compound & space group & case & method & result \\
\hline
MgCoMnF6 & Pnc2 & - & r²SCAN+U & highest magnetic moment on any atom 4.25 μ_B; net magnetization 0.00 T; ferromagnetic stabilization energy relative to the lowest competing magnetic order -8 meV per magnetic atom \\
NbSc4K3O10 & P1 & - & r²SCAN+rVV10 & compression modulus 82 GPa \\
CrRb3I5Cl & Amm2 & transition: Néel & PBE linear response & Weiss temperature from linear-response exchange parameters -38 K; spin-wave bandwidth (linear response) 7 meV \\
PdYbAs & P63/mmc & - & r²SCAN & volumetric mass density 9.65 g/cm³; atomization energy per atom 4.15 eV atom⁻¹; D(E_F) 1.482 per eV per atom \\
BeGd2O4 & P21/c & - & r²SCAN & formation energy per atom -3.5 eV atom⁻¹ \\
Li2ZnSiSe4 & Pmn21 & - & HSEsol & calculated band gap 3.0 eV \\
FeNaK2O2 & Ibam & - & r²SCAN & net magnetization 0.0 μ_B/atom \\
AlGaTh & P-6m2 & - & r²SCAN & net magnetization 0.0 μ_B/atom \\